Formula  Symmetry  Theory  Remark  Harmonic mean of the directional hole effective masses [m0]
Ag2I4Se  I4/m  GGA-PBEsol  doubtful  0.927